DFT results

Q: What does r2SCAN molecular dynamics give for one impact of a neutral 5 eV H atom on Cl-terminated Si(100)-(2×1) (one Cl per dimer atom) (incident along the normal, on a line that passes 1.91 Å from Si 1.2 Å below the top and 0.14 Å from Si 2.5 Å below the top, slab at 0 K, depths below the host's highest atom, negative above it) (remark: one trajectory, not a mean)?
A: The depth of the projectile (at 0.3 fs) is -3.45 Å, the depth of the projectile (at 2.3 fs) is -2.82 Å, the depth of the projectile (at 4.4 fs) is -2.19 Å, the depth of the projectile (at 6.4 fs) is -1.56 Å, the depth of the projectile (at 8.4 fs) is -0.93 Å and the depth of the projectile (at 10.4 fs) is -0.30 Å.

Task: estimate the r2SCAN molecular dynamics result for one impact of a neutral 6.8 eV Xe atom on Pt(111) without adsorbates (30° off normal, 0 K slab, initial line of flight 0.68 and 1.95 Å from two Pt atoms of the top layer, depth z positive into the slab from the outermost host atom) (remark: one trajectory, not a mean).
Answer: depth of the projectile (at 1.3 fs) -4.28 Å, depth of the projectile (at 24 fs) -3.65 Å, depth of the projectile (at 44.4 fs) -3.08 Å, depth of the projectile (at 65 fs) -2.52 Å, depth of the projectile (at 87.3 fs) -1.99 Å and depth of the projectile (at 98 fs) -1.84 Å